First-principles data

Q: What does PBEsol give for rhombohedral ordered In₀.₅GaAl₀.₅O₃ (R3) ([0001] axis strained uniaxially by -1.5%) (remark: doubtful)?
A: The hole mass (harmonic mean over directions) is 1.714 m_e.

Task: estimate the PBE result for Hf2ZrN2 (R3m) (remark: doubtful: the average over energy may be far from the value at the Fermi level itself, and can even change the other way).
Answer: density of states within about 0.2 eV of the Fermi level 0.386 states/eV per atom

Task: estimate the PBEsol result for Ni2PCl (P3m1).
Answer: net magnetic moment 0.11 μB per atom

Task: estimate the MACE-MPA-0 (machine-learned potential) result for HfZrN2 (P3m1) (at 3 GPa).
Answer: volume 11.8 Å³ per atom

Q: What does PBEsol give for trigonal ordered CuAl₀.₅Ga₀.₅O₂ (P3̄m1) (remark: without LO-TO splitting)?
A: The highest zone-center phonon frequency is 775 cm⁻¹.

Q: What does PW91 give for trigonal PtCo₂Ni intermetallic (P3m1) ([11̄00] axis strained uniaxially by -1.6%)?
A: The volume is 12.3 Å³ per atom.

Q: What does r²SCAN give for A15 GeMo₃?
A: The density of states at the Fermi level is 0.399 states/eV per atom.

Task: estimate the PET-MAD-S 1.6 (machine-learned potential) result for cubic TiTaRu₂ intermetallic (Fm3̄m).
Answer: volume 15.3 Å³ per atom

Q: What does HSEsol give for tetragonal ordered Zr₀.₂₅Ti₀.₇₅O₂ (P4̄m2)?
A: The calculated band gap is 3.43 eV.

Q: What does rev-vdW-DF2 give for rhombohedral GeO₃Ti (R3̄) (biaxially strained by -1% in the (0001) plane)?
A: The lattice constant a is 4.961 Å, the lattice constant c is 19.70 Å, the density is 3.998 g/cm³, the mean distance to the nearest neighbour is 1.919 Å, the shortest distance from O to its first shell of neighbours is 1.908 Å and the longest distance from O to its first shell of neighbours is 2.014 Å.

Q: What does r²SCAN give for CsCl-type CaPd (Pm-3m) (remark: doubtful: it includes the strain energy of another functional's geometry)?
A: The formation energy is -0.66 eV per atom.

Task: estimate the r²SCAN result for hexagonal gadolinium sesquioxide (P3̄m1) (remark: doubtful: it includes the strain energy of another functional's geometry).
Answer: formation energy -3.69 eV per atom
In experiments on Gd2O3 (cubic, Ia-3), the formation enthalpy is -1826.9 kJ/mol, or -3.7869 eV/atom (298 K).